Relaxed structures from a DFT study of interstitial O near the interface of HfSiO4 on Si(001)

They can include metastable forms and reference structures, such as a clean host or a free molecule. Learned potentials proposed many of the starting structures, and made any amorphous part.

A periodic cell (H8Hf38O177Si246, charge +2), relaxed in HSE06:
469
Lattice="10.8885 10.8885 0 -10.8885 10.8885 0 -1.2979 0.0441 32.6726" pbc="T T T"
O 3.484 6.824 0.031
O 1.141 3.941 0.089
O 3.491 17.664 0.053
O 9.221 12.299 0.159
Si 4.718 5.796 0.446
Si 4.77 16.666 0.399
Si 0.226 5.254 0.468
Si -5.355 10.218 0.472
Si 5.621 10.232 0.462
Si 2.279 13.648 0.464
Si 7.418 8.645 0.636
Si -3.515 8.683 0.645
O -1.544 12.73 0.643
Si 8.096 13.392 0.626
Si 10.33 11.229 0.703
Si 2.353 18.663 0.706
Si 2.218 2.892 0.76
Si 2.509 7.954 0.77
Si -0.566 11.365 0.77
Si -2.878 13.604 0.935
Si -1.594 4.199 1.724
Si 6.446 12.142 1.739
Si -0.61 15.445 1.698
Si -4.497 6.882 1.779
Si 6.373 6.88 1.764
Si -4.507 12.168 1.842
O -2.383 15.139 1.825
Si 3.674 15.051 1.768
Si 3.758 4.176 1.921
Si -7.192 9.436 1.863
Si 3.881 9.485 1.887
Si -1.758 9.645 1.869
Si 9.148 9.581 1.899
Si 1.188 12.26 1.991
Si 0.994 1.419 2.062
Si 1.057 6.75 2.084
Si 0.805 17.488 2.112
Si -3.048 5.503 3.07
Si 5.084 13.593 3.062
Si -3.219 16.275 3.052
Si -0.383 8.223 3.207
Si 2.528 10.845 3.246
Si -8.499 10.856 3.237
Si -5.828 13.582 3.199
Si -0.357 2.862 3.292
Si 5.122 8.124 3.333
Si -5.798 8.167 3.275
Si 7.807 10.933 3.275
Si -3.062 10.971 3.297
Si -0.044 13.727 3.287
Si 2.436 16.329 3.346
Si -0.419 19.081 3.276
Si 2.442 5.446 3.415
Si 6.483 14.982 4.436
Si -1.746 6.845 4.539
Si -1.638 12.397 4.53
Si -4.437 14.928 4.55
Si -1.746 17.593 4.502
Si 1.053 9.544 4.552
Si 6.499 9.52 4.629
Si -4.426 9.565 4.613
Si -7.174 12.242 4.596
Si 3.823 12.269 4.575
Si 9.175 12.325 4.596
Si 1.018 20.41 4.601
Si 1.025 4.107 4.697
Si 3.779 6.824 4.718
Si 3.776 17.73 4.662
Si 1.178 14.988 4.773
Si -0.365 5.515 5.947
Si 7.83 8.097 5.94
Si -3.059 8.191 5.949
Si 10.553 10.926 5.925
Si -0.286 10.967 5.883
Si -3.014 13.665 5.942
Si 7.809 13.673 5.92
Si 5.171 16.321 5.912
Si 2.378 2.705 5.993
Si 5.154 5.432 5.981
Si 2.383 8.215 5.986
Si -5.786 10.92 5.963
Si 5.145 10.905 5.966
Si 2.499 13.568 6.037
Si -0.328 16.345 5.952
Si 2.384 19.082 5.981
Si -1.659 9.582 7.244
Si 1.019 1.352 7.343
Si -1.706 4.129 7.302
Si 3.772 4.074 7.31
Si -4.398 6.811 7.315
Si 1.015 6.845 7.309
Si -7.136 9.557 7.336
Si 3.761 9.568 7.335
Si 1.062 12.247 7.34
Si -4.387 12.28 7.281
Si 6.501 12.282 7.299
Si -1.672 15.004 7.337
Si 3.839 14.986 7.324
Si 1.023 17.717 7.311
Si -1.668 20.397 7.256
Si -4.394 17.676 7.358
Si 2.402 5.47 8.632
Si -0.32 8.226 8.647
Si -3.026 10.908 8.627
Si 7.86 10.882 8.619
Si 2.421 16.349 8.632
Si -0.339 2.751 8.665
Si -3.036 5.471 8.699
Si -5.766 8.179 8.676
Si 5.12 8.182 8.685
Si -8.491 10.906 8.709
Si 2.412 10.906 8.72
Si -5.734 13.634 8.659
Si -0.304 13.628 8.682
Si 5.174 13.635 8.686
Si -3.019 16.345 8.723
Si -0.313 19.085 8.664
Si -1.699 1.361 10.004
Si 1.065 4.112 10.001
Si -7.14 6.817 10.028
Si 3.743 6.814 10.028
Si -1.665 6.864 10.017
Si -4.37 9.548 10.011
Si 6.515 9.547 10.021
Si -7.087 12.284 10.015
Si -1.694 12.259 10.013
Si 3.804 12.293 10.029
Si 1.086 15 10.013
Si -1.655 17.739 10.041
Si -4.386 4.099 10.067
Si -9.846 9.524 10.051
Si 1.041 9.528 10.05
Si -4.4 14.976 10.058
Si -0.282 5.496 11.345
Si -3.051 2.696 11.408
Si -5.767 5.475 11.396
Si -8.484 8.167 11.42
Si -3.024 8.194 11.405
Si 2.401 8.166 11.419
Si -11.225 10.899 11.363
Si -5.724 10.924 11.365
Si -0.337 10.899 11.367
Si 5.164 10.926 11.373
Si -3.056 13.588 11.409
Si -8.42 13.673 11.362
Si 2.474 13.672 11.381
Si -5.769 16.362 11.391
Si -0.27 16.375 11.36
Si -3.023 19.081 11.41
Si -1.655 4.117 12.642
Si -9.802 12.271 12.614
Si 1.083 12.269 12.621
Si -1.658 15.004 12.646
Si -4.41 6.834 12.748
Si -7.071 9.558 12.701
Si 3.814 9.556 12.701
Si -4.411 17.719 12.746
Si 1.048 6.802 12.8
Si -1.678 9.561 12.783
Si -4.421 12.242 12.826
Si 6.47 12.245 12.83
Si -7.079 15.01 12.805
Si 3.815 15.014 12.815
Si 1.056 17.691 12.807
Si -1.675 20.452 12.782
Si -0.244 2.764 13.913
Si -0.249 13.648 13.918
Si -3.047 5.403 14.023
Si -8.454 10.937 13.986
Si 2.43 10.933 13.988
Si -3.047 16.293 14.024
Si -0.335 8.175 14.138
Si 5.157 8.247 14.122
Si -5.73 8.25 14.125
Si -0.333 19.066 14.139
Si 2.455 5.479 14.183
Si -3.061 10.865 14.194
Si 7.831 10.866 14.194
Si -5.749 13.64 14.22
Si 5.142 13.64 14.226
Si 2.458 16.37 14.191
Si -1.594 1.453 15.271
Si -1.598 12.337 15.274
Si 1.048 4.043 15.397
Si -1.81 6.828 15.407
Si -9.748 9.565 15.368
Si 1.138 9.559 15.371
Si 1.047 14.93 15.397
Si -1.808 17.716 15.406
Si -7.037 6.88 15.529
Si 3.848 6.876 15.523
Si -7.227 12.28 15.487
Si 3.66 12.275 15.484
Si -4.289 4.077 15.556
Si -4.29 14.963 15.553
Si -4.377 9.492 15.67
Si 6.513 9.487 15.665
Si -0.505 5.311 16.562
Si -11.03 11.084 16.563
Si -0.145 11.079 16.564
Si -0.505 16.198 16.561
Si -5.267 5.882 16.689
Si -5.271 16.767 16.684
Si -2.534 2.974 16.789
Si -8.156 8.543 16.8
Si 2.731 8.535 16.801
Si -5.998 10.802 16.813
Si 4.889 10.792 16.804
Si -2.536 13.86 16.789
Si -3.563 7.547 16.875
Si -8.89 13.332 16.864
Si 1.996 13.327 16.86
Si -3.564 18.43 16.872
O -1.53 4.21 17.218
O -1.533 15.098 17.216
O -9.994 12.155 17.308
O 0.89 12.152 17.304
O -7.057 9.662 17.507
O 3.835 9.652 17.5
H -0.908 10.34 17.6
H -0.907 21.232 17.596
O 0.304 6.188 17.66
O 0.304 17.075 17.659
O -2.677 2.075 18.111
H -5.653 5.516 18.072
O -5.533 11.705 18.106
O 5.358 11.695 18.095
O -2.679 12.963 18.113
H -5.658 16.402 18.069
O -8.814 8.219 18.261
O 2.08 8.21 18.264
O 2.348 13.851 18.347
O -8.54 13.855 18.353
O -3.239 7.547 18.485
O -3.239 18.419 18.482
Hf 0.602 7.168 19.293
Hf 0.601 18.058 19.29
O 3.169 11.542 19.623
O -7.717 11.55 19.634
Si -6.084 11.899 19.608
Si 4.799 11.894 19.593
O -0.95 8.572 19.77
O -11.199 11.352 19.839
O -0.303 11.352 19.839
O -0.956 19.454 19.77
Hf -7.683 9.433 19.872
Hf 3.211 9.425 19.88
Hf -2.045 1.741 19.961
O -1.061 5.896 20.014
O -6.722 7.754 20.047
Hf -2.036 12.634 19.962
Hf -9.347 13.011 19.997
Hf 1.546 13.005 19.994
O -1.054 16.779 20.015
O 4.168 7.743 20.057
O -0.107 3.265 20.158
O -5.778 13.349 20.23
O 5.108 13.348 20.199
O -0.102 14.151 20.163
O 4.358 15.96 20.226
O 1.97 6.259 20.302
Hf -2.618 7.314 20.347
O -9.603 9.235 20.325
O 1.29 9.231 20.325
O -3.367 11.306 20.325
O 7.519 11.289 20.307
O -6.524 15.954 20.252
O 1.971 17.158 20.303
Hf -2.62 18.184 20.343
O -2.548 3.654 20.476
Si -0.206 9.856 20.5
O 5.215 10.545 20.464
O -5.667 10.553 20.478
O -2.54 14.543 20.477
Si -0.214 20.742 20.498
Si -1.155 4.401 20.729
Si 3.535 6.389 20.715
Si -1.147 15.288 20.736
Si 3.54 17.284 20.704
Si -6.614 14.529 21.006
Si 4.277 14.532 20.978
O -8.151 14.077 21.097
O 2.741 14.079 21.08
O -3.263 9.006 21.274
O 7.606 8.983 21.253
Si -4.248 10.376 21.446
Si 6.634 10.358 21.424
O -3.803 6.263 21.661
O -3.799 17.117 21.673
O -9.48 11.856 21.899
O 1.418 11.855 21.899
O -1.56 1.667 22.13
O -7.699 9.772 22.054
O 3.187 9.76 22.058
O -0.59 9.919 22.063
O -1.544 12.555 22.13
O -0.602 20.805 22.06
O -0.894 4.741 22.298
O -7.231 6.619 22.281
O 3.64 6.611 22.293
O -0.891 15.636 22.305
O -1.559 7.371 22.364
O -1.573 18.259 22.352
O -5.952 14.791 22.502
O 4.954 14.792 22.458
O 5.752 9.23 22.598
O -5.124 9.25 22.61
Si -8.207 11.188 22.719
Si 2.695 11.187 22.717
O 6.931 11.42 22.659
O -3.959 11.452 22.68
O 3.88 12.225 22.921
O -7.034 12.234 22.964
Si 8.015 12.529 23.14
Si -2.854 12.552 23.143
Si -1.187 6.041 23.227
Hf -3.506 8.016 23.187
Si -1.19 16.94 23.226
Hf -3.523 18.895 23.177
Hf -4.306 5.07 23.308
Hf -6.729 8.207 23.327
Hf 4.15 8.197 23.339
Hf -11.061 11.288 23.311
Hf -0.16 11.294 23.309
Hf -4.286 15.945 23.322
O -3.631 3.046 23.399
O -3.562 13.981 23.396
O -5.118 6.968 23.887
O 5.765 6.953 23.893
O -2.6 5.883 24.048
O -8.77 7.996 24.036
O 2.113 7.971 24.051
O -9.033 10.898 24.096
O 1.872 10.897 24.099
Hf 4.741 13.53 24.134
O -2.596 16.784 24.064
O 0.091 6.158 24.192
Hf -6.253 13.573 24.181
O 0.083 17.085 24.188
O -1.964 11.878 24.371
O 8.913 11.862 24.365
O -3.01 9.117 24.686
O 7.876 9.107 24.667
Si 1.375 6.798 24.913
Si 1.39 17.699 24.888
O -0.212 10.029 24.954
O 5.753 12.13 25.031
O -0.212 20.908 24.959
O -5.16 12.264 25.099
O -5.176 4.402 25.16
O -6.905 9.235 25.189
O 3.975 9.203 25.21
O -5.174 15.281 25.242
O 2.5 16.554 25.2
O 2.495 5.673 25.289
O -7.791 14.02 25.334
O 3.179 14.011 25.254
Hf -9.138 9.439 25.709
Hf 1.742 9.427 25.711
Hf -2.001 10.307 25.806
Hf 8.878 10.288 25.799
Si 2.657 15.25 26.144
Si 2.61 4.373 26.244
O 0.971 7.675 26.209
O 1.013 18.558 26.209
Si -4.935 12.009 26.648
Si 5.953 11.958 26.595
Si -6.347 9.308 26.709
Si 4.524 9.288 26.735
O 1.199 15.064 26.861
O -1.037 1.172 26.983
O 1.166 4.251 26.983
O -3.417 11.525 26.966
O 7.466 11.479 26.958
O -1.044 12.065 26.99
O -5.203 8.225 27.083
O 5.67 8.208 27.12
O -5.842 10.78 27.108
O 5.031 10.763 27.114
Hf -5.075 4.419 27.18
O 1.2 10.597 27.225
O -9.644 10.658 27.206
Hf -5.103 15.317 27.245
O 5.755 13.38 27.295
O -1.858 9.188 27.444
O 3.689 15.472 27.411
O -1.89 20.014 27.404
O -5.103 13.389 27.46
O -7.199 15.411 27.496
O -7.697 9.114 27.562
O 3.173 9.088 27.585
O -3.173 4.748 27.75
Si 0.228 11.641 27.837
Si -10.645 11.67 27.831
O -3.24 15.613 28.05
O -9.727 12.897 28.449
O 1.187 12.854 28.411
O -5.645 6.158 28.617
Si -5.054 7.672 28.62
O -5.69 17.024 28.632
Si 5.804 7.651 28.655
Hf 8.442 11.95 28.689
Hf -2.45 11.978 28.708
Hf 0.769 14.946 28.709
Hf 0.665 4.105 28.818
O -1.241 3.235 28.899
Si -2.388 8.902 28.929
O -1.169 14.084 28.859
Si -2.38 19.742 28.904
Si -2.164 4.618 29
O -3.478 7.697 29.009
Si -2.015 15.467 29.036
O -0.756 16.5 28.994
O -3.499 18.555 29.037
O -0.841 5.633 29.099
O -7.316 11.724 29.122
O -11.439 11.164 29.189
O -0.586 11.185 29.198
O 3.536 11.661 29.159
O 7.909 10.231 29.494
O -3.039 10.28 29.482
O 5.356 14.702 29.528
O 1.77 16.609 29.505
O -5.95 8.561 29.611
Si 2.321 12.544 29.631
Si -8.557 12.559 29.622
O 1.703 5.717 29.68
O 4.893 8.505 29.656
Hf 3.322 9.709 29.706
Hf -7.506 9.763 29.665
Hf 3.788 15.922 29.663
Hf 3.75 5.005 29.753
O 7.261 12.955 29.82
O -5.367 14.839 29.791
O -1.034 19.34 29.789
O -1.093 8.531 29.894
O -9.246 8.754 29.944
O -8.392 14.169 29.924
O 2.48 14.168 29.874
O 1.547 8.783 30.003
O -3.5 13.005 30.028
O -3.084 4.553 30.345
Hf 0.369 17.931 30.273
Si -4.254 3.401 30.432
Hf 0.231 7.051 30.427
O -9.305 11.531 30.636
Si -4.121 14.321 30.643
O 1.519 11.574 30.664
O -2.602 15.321 30.685
Hf -10.711 10.088 30.762
Hf 0.104 10.154 30.842
O 3.939 5.381 31.642
O -7.06 10.245 31.585
O 3.803 10.21 31.605
O 3.968 16.315 31.564
O -0.595 16.786 31.609
O -0.898 6.154 31.762
H 6.551 8.265 31.95
H -4.405 8.376 31.932
O -1.244 11.01 32.002
O 6.146 14.095 31.95
O -0.13 14.281 31.98
O 0.329 19.251 32.018
O -11.93 10.777 32.074
Si -1.301 15.431 32.057
O 0.34 8.556 32.165
O -4.54 14.347 32.192
H -9.259 13.137 32.334
H 2.005 12.948 32.386

A periodic cell (H8Hf38O177Si246, charge +1, net moment 1 μB), relaxed in HSE06:
469
Lattice="10.8885 10.8885 0 -10.8885 10.8885 0 -1.2979 0.0441 32.6726" pbc="T T T"
O 3.475 17.637 0.044
O 1.148 3.919 0.102
O 3.504 6.791 0.077
O -1.676 12.222 0.203
O 9.213 12.292 0.164
Si 4.738 16.623 0.403
Si 0.221 5.226 0.471
Si 4.751 5.789 0.501
Si -5.397 10.11 0.492
Si 5.601 10.268 0.465
Si 2.178 13.623 0.478
Si 8.087 13.386 0.63
Si -3.54 8.593 0.657
Si 7.364 8.668 0.681
Si -0.55 11.136 0.707
Si 10.317 11.216 0.709
Si 2.341 18.635 0.717
Si 2.229 2.878 0.779
Si 2.506 7.93 0.754
Si -2.795 13.226 0.827
Si -1.599 4.183 1.733
Si -0.706 15.595 1.668
Si -4.533 6.82 1.803
Si 3.788 9.568 1.849
Si -4.555 12.019 1.786
Si 6.431 12.157 1.754
Si 3.629 15.012 1.762
Si 3.788 4.147 1.933
Si 6.264 6.994 1.872
Si -7.219 9.381 1.875
Si -1.763 9.513 1.89
Si 9.134 9.578 1.916
O -2.252 16.079 1.864
Si 1.012 12.293 1.988
Si 0.993 1.402 2.067
Si 1.061 6.724 2.081
Si 0.832 17.465 2.111
Si -3.063 5.468 3.089
Si 5.054 13.592 3.071
Si -3.187 16.574 3.148
Si -0.388 8.153 3.243
Si -8.478 10.858 3.242
Si 2.419 10.906 3.22
Si -5.748 13.563 3.163
Si -0.259 13.789 3.209
Si -0.356 2.851 3.299
Si -5.82 8.125 3.293
Si -3.078 10.902 3.269
Si 7.795 10.945 3.285
Si -0.4 19.086 3.282
Si 2.46 5.434 3.411
Si 4.996 8.247 3.353
Si 2.429 16.314 3.358
Si -1.711 12.385 4.512
Si -4.369 14.984 4.479
Si 6.459 14.966 4.454
Si -1.761 6.8 4.569
Si -4.435 9.525 4.614
Si 1.02 9.544 4.552
Si 6.449 9.574 4.647
Si -7.13 12.257 4.574
Si 3.755 12.287 4.567
Si 9.168 12.329 4.608
Si -1.771 17.755 4.636
Si 1.025 20.425 4.601
Si 1.032 4.103 4.695
Si 3.748 6.849 4.728
Si 1.073 14.985 4.712
Si 3.759 17.698 4.687
Si 5.174 5.446 5.937
Si 10.556 10.939 5.932
Si -0.33 10.971 5.867
Si -3.046 13.681 5.93
Si 7.794 13.669 5.934
Si 5.16 16.311 5.935
Si 2.402 2.707 5.98
Si -0.367 5.489 5.965
Si -3.072 8.168 5.962
Si 2.349 8.224 5.998
Si 7.796 8.212 6.016
Si -5.782 10.91 5.955
Si 5.093 10.945 5.973
Si 2.419 13.597 6.006
Si -0.357 16.38 5.96
Si 2.373 19.079 5.987
Si -1.682 9.582 7.244
Si 1.03 1.365 7.338
Si -1.717 4.118 7.317
Si 3.782 4.101 7.286
Si -4.409 6.8 7.334
Si 0.992 6.849 7.32
Si -7.141 9.558 7.333
Si 3.735 9.578 7.339
Si 9.206 9.579 7.306
Si 1.025 12.249 7.327
Si -4.403 12.29 7.275
Si 6.467 12.3 7.312
Si -1.691 15.011 7.328
Si 3.788 14.987 7.314
Si 1.008 17.726 7.323
Si 6.475 6.809 7.357
Si 2.4 5.478 8.624
Si -3.043 10.917 8.623
Si 2.404 16.362 8.641
Si -0.338 2.751 8.672
Si -3.044 5.468 8.713
Si -5.776 8.182 8.682
Si -0.344 8.231 8.653
Si 5.099 8.193 8.689
Si -8.495 10.91 8.707
Si 2.383 10.917 8.716
Si 7.837 10.927 8.653
Si -5.748 13.646 8.65
Si -0.325 13.637 8.677
Si 5.135 13.651 8.687
Si -3.036 16.357 8.715
Si -0.331 19.101 8.67
Si -1.71 1.387 10.026
Si 1.062 4.123 9.999
Si -7.152 6.824 10.035
Si 3.727 6.824 10.031
Si -1.679 6.869 10.027
Si -4.382 9.556 10.012
Si 6.498 9.557 10.026
Si -7.098 12.296 10.011
Si -1.71 12.266 10.012
Si 3.78 12.297 10.03
Si 1.068 15.005 10.013
Si -1.672 17.747 10.04
Si -4.41 4.105 10.07
Si -9.857 9.534 10.052
Si 1.022 9.535 10.051
Si -4.413 14.986 10.053
Si -0.288 5.504 11.347
Si -3.068 2.715 11.42
Si -5.78 5.485 11.403
Si -8.496 8.177 11.423
Si -3.038 8.203 11.409
Si 2.384 8.175 11.42
Si -11.236 10.907 11.367
Si -5.736 10.935 11.364
Si -0.353 10.907 11.367
Si 5.146 10.934 11.376
Si -3.07 13.597 11.406
Si -8.431 13.679 11.362
Si 2.457 13.679 11.383
Si -5.781 16.369 11.389
Si -0.285 16.383 11.359
Si -3.037 19.088 11.411
Si -1.666 4.133 12.648
Si -9.812 12.279 12.616
Si 1.07 12.274 12.623
Si -1.67 15.01 12.646
Si -7.082 9.568 12.701
Si 3.8 9.562 12.704
Si -4.423 17.724 12.746
Si -4.421 6.843 12.753
Si 1.038 6.81 12.804
Si -1.689 9.568 12.785
Si -4.431 12.25 12.826
Si 6.456 12.252 12.832
Si -7.088 15.017 12.805
Si 3.802 15.019 12.817
Si 1.043 17.698 12.807
Si -1.686 20.457 12.784
Si -0.255 2.772 13.913
Si -0.26 13.655 13.918
Si -3.056 5.416 14.03
Si -8.465 10.945 13.987
Si 2.418 10.939 13.991
Si -3.058 16.298 14.026
Si -0.345 8.184 14.142
Si -5.741 8.26 14.126
Si 5.147 8.252 14.121
Si -0.343 19.072 14.141
Si 2.446 5.485 14.183
Si -3.071 10.873 14.194
Si 7.82 10.872 14.194
Si -5.758 13.647 14.221
Si 5.131 13.647 14.229
Si 2.446 16.376 14.191
Si -1.604 1.459 15.271
Si -1.606 12.344 15.274
Si 1.04 4.048 15.398
Si -1.817 6.837 15.413
Si -9.757 9.57 15.37
Si 1.129 9.565 15.376
Si 1.038 14.934 15.398
Si -1.816 17.72 15.407
Si -7.046 6.887 15.527
Si 3.841 6.88 15.522
Si -7.234 12.285 15.487
Si 3.652 12.279 15.486
Si -4.298 4.084 15.56
Si -4.299 14.967 15.557
Si -4.385 9.498 15.671
Si 6.506 9.49 15.665
Si -0.511 5.316 16.561
Si -11.039 11.091 16.563
Si -0.155 11.086 16.567
Si -0.513 16.201 16.561
Si -5.275 5.891 16.689
Si -5.279 16.773 16.687
Si -2.54 2.979 16.79
Si -8.162 8.548 16.798
Si 2.727 8.538 16.799
Si -6.004 10.806 16.811
Si 4.884 10.795 16.802
Si -2.542 13.864 16.791
Si -3.57 7.554 16.878
Si -8.896 13.336 16.863
Si 1.99 13.33 16.861
Si -3.57 18.433 16.874
O -1.537 4.216 17.22
O -1.541 15.103 17.22
O -10.003 12.161 17.309
O 0.881 12.159 17.308
O -7.062 9.666 17.509
O 3.831 9.655 17.503
H -0.921 10.351 17.602
H -0.917 21.241 17.596
O 0.302 6.191 17.659
O 0.3 17.078 17.657
O -2.677 2.078 18.111
H -5.663 5.527 18.073
O -5.532 11.707 18.105
O 5.358 11.697 18.093
O -2.679 12.963 18.113
H -5.667 16.41 18.071
O -8.814 8.218 18.261
O 2.084 8.206 18.266
O 2.35 13.85 18.349
O -8.539 13.853 18.353
O -3.243 7.549 18.488
O -3.241 18.421 18.484
Hf 0.607 7.164 19.293
Hf 0.606 18.054 19.29
O -7.711 11.548 19.636
O 3.174 11.539 19.625
Si -6.078 11.897 19.609
Si 4.805 11.891 19.594
O -0.943 8.568 19.769
O -11.187 11.347 19.838
O -0.292 11.348 19.838
O -0.947 19.451 19.768
Hf -7.677 9.429 19.868
Hf 3.217 9.421 19.874
Hf -2.035 1.737 19.958
O -1.056 5.891 20.013
O -6.717 7.748 20.041
Hf -2.028 12.628 19.958
Hf -9.339 13.008 19.999
Hf 1.552 13.001 19.995
O -1.049 16.775 20.013
O 4.171 7.737 20.062
O -0.099 3.263 20.156
O -5.77 13.344 20.234
O 5.115 13.344 20.202
O -0.095 14.149 20.161
O 4.367 15.953 20.228
O 1.976 6.249 20.297
Hf -2.614 7.309 20.346
O -9.594 9.229 20.329
O 1.298 9.224 20.327
O -3.356 11.298 20.32
O 7.53 11.284 20.302
O -6.516 15.946 20.252
O 1.979 17.15 20.297
Hf -2.615 18.18 20.343
O -2.541 3.648 20.475
Si -0.198 9.851 20.501
O -5.657 10.55 20.474
O 5.225 10.541 20.46
O -2.535 14.537 20.473
Si -0.205 20.737 20.498
Si -1.149 4.397 20.729
Si 3.54 6.379 20.716
Si -1.143 15.283 20.733
Si 3.547 17.278 20.701
Si -6.605 14.524 21.011
Si 4.284 14.526 20.984
O -8.144 14.074 21.098
O 2.747 14.076 21.081
O -3.254 9.001 21.272
O 7.62 8.981 21.252
Si -4.238 10.372 21.444
Si 6.646 10.355 21.422
O -3.794 6.254 21.658
O -3.789 17.113 21.67
O 1.429 11.85 21.901
O -9.468 11.852 21.9
O -1.545 1.662 22.122
O -7.685 9.771 22.051
O 3.197 9.756 22.053
O -0.582 9.914 22.063
O -1.533 12.551 22.122
O -0.591 20.8 22.06
O -0.886 4.738 22.297
O -7.224 6.614 22.276
O 3.644 6.594 22.294
O -0.888 15.631 22.302
O -1.563 18.255 22.349
O -1.55 7.367 22.36
O -5.944 14.786 22.506
O 4.962 14.784 22.464
O -5.113 9.248 22.605
O 5.765 9.229 22.591
Si -8.192 11.186 22.718
Si 2.708 11.182 22.717
O 6.947 11.419 22.655
O -3.947 11.451 22.674
O 3.891 12.222 22.917
O -7.023 12.236 22.963
Si 8.033 12.528 23.135
Si -2.841 12.551 23.136
Si -1.179 6.039 23.225
Hf -3.497 8.01 23.185
Si -1.182 16.936 23.222
Hf -3.509 18.896 23.18
Hf -4.296 5.061 23.312
Hf -6.718 8.203 23.323
Hf 4.161 8.191 23.325
Hf -11.044 11.282 23.312
Hf -0.146 11.289 23.311
Hf -4.279 15.942 23.326
O -3.607 3.046 23.394
O -3.546 13.981 23.391
O -5.109 6.962 23.883
O 5.776 6.952 23.886
O -2.592 5.883 24.047
O -8.758 7.99 24.028
O 2.129 7.96 24.053
O -9.015 10.892 24.096
O 1.889 10.89 24.1
Hf 4.743 13.525 24.145
O -2.587 16.785 24.063
O 0.098 6.158 24.19
Hf -6.245 13.571 24.192
O 0.095 17.078 24.177
O -1.95 11.881 24.364
O 8.934 11.864 24.359
O -2.999 9.119 24.674
O 7.889 9.118 24.662
Si 1.383 6.793 24.914
Si 1.401 17.693 24.878
O -0.198 10.029 24.95
O 5.76 12.118 25.026
O -0.194 20.904 24.957
O -5.153 12.251 25.094
O -5.168 4.389 25.159
O -6.886 9.224 25.183
O 4.007 9.192 25.184
O -5.168 15.276 25.239
O 2.513 16.548 25.186
O 2.491 5.659 25.296
O -7.782 14.013 25.346
O 3.175 14.004 25.253
Hf -9.116 9.427 25.709
Hf 1.773 9.418 25.719
Hf -1.989 10.31 25.797
Hf 8.9 10.294 25.8
Si 2.659 15.249 26.14
O 0.98 7.673 26.207
O 1.023 18.548 26.199
Si 2.615 4.365 26.259
Si 5.976 11.944 26.589
Si -4.934 12 26.646
Si 4.558 9.249 26.71
Si -6.328 9.288 26.705
O 7.507 11.523 26.945
O 1.198 15.078 26.851
O -0.995 1.156 26.981
O 1.173 4.227 26.997
O -3.413 11.525 26.964
O -1.029 12.051 26.98
O 5.665 8.128 27.092
O -5.176 8.211 27.071
O 5.121 10.698 27.1
O -5.834 10.764 27.105
Hf -5.072 4.397 27.188
O -9.609 10.641 27.206
O 1.211 10.583 27.226
O 5.718 13.358 27.285
Hf -5.107 15.308 27.252
O -1.849 9.184 27.422
O -5.135 13.381 27.443
O 3.692 15.471 27.404
O -1.88 20.012 27.395
O 3.191 9.098 27.542
O -7.195 15.419 27.505
O -7.68 9.077 27.551
O -3.159 4.686 27.747
Si -10.612 11.646 27.84
Si 0.247 11.64 27.828
O -3.239 15.593 28.033
O 1.216 12.859 28.369
O -9.694 12.869 28.466
O -5.62 6.138 28.603
Si -5.025 7.65 28.607
Si 5.82 7.631 28.649
Hf -2.427 11.949 28.703
Hf 8.474 11.952 28.692
Hf 0.769 14.945 28.701
O -5.678 17.007 28.678
Hf 0.685 4.064 28.835
O -1.232 3.179 28.916
Si -2.352 8.873 28.912
O -1.159 14.068 28.852
Si -2.368 19.739 28.898
Si -2.152 4.567 29.002
O -3.446 7.671 28.988
Si -2.02 15.445 29.03
O -0.76 16.483 28.979
O -3.481 18.547 29.017
O -0.829 5.574 29.091
O 3.615 11.694 29.075
O -11.413 11.138 29.189
O -0.551 11.188 29.199
O -7.305 11.682 29.155
O -2.992 10.244 29.49
O 7.92 10.23 29.48
O 5.357 14.692 29.52
O 1.772 16.601 29.5
O -5.922 8.532 29.6
O 4.932 8.538 29.619
Si 2.382 12.544 29.559
O 1.711 5.668 29.709
Hf -7.491 9.719 29.675
Hf 3.375 9.749 29.69
Si -8.536 12.531 29.656
Hf 3.79 15.918 29.663
O -1.029 8.484 29.827
O 7.252 12.936 29.801
O 2.499 14.163 29.849
O -5.371 14.807 29.816
Hf -7.114 15.875 29.807
O -1.028 19.336 29.786
O -9.246 8.741 29.934
O -3.503 12.999 29.95
O -8.367 14.141 29.95
O 1.643 8.737 29.97
O -3.079 4.523 30.341
Hf 0.364 17.922 30.272
Si -4.258 3.379 30.427
Hf 0.243 6.991 30.439
O 1.625 11.514 30.565
O -9.305 11.527 30.674
Si -4.117 14.275 30.655
O -2.624 15.305 30.669
Hf -10.702 10.076 30.786
Hf 0.218 10.075 30.755
O -7.086 10.151 31.595
O 3.846 10.248 31.583
O 3.957 16.29 31.566
O -0.629 16.795 31.577
O 3.977 5.389 31.685
O -0.92 6.099 31.746
H -4.425 8.267 31.95
O 6.141 14.077 31.944
H 6.47 8.248 32
O -0.206 14.296 31.997
O 0.334 19.24 32.02
O 0.384 8.436 32.083
O -11.946 10.766 32.075
O -1.035 10.771 32.053
Si -1.36 15.463 32.063
O -4.496 14.21 32.205
H 1.853 12.875 32.377
H -9.25 13.119 32.356
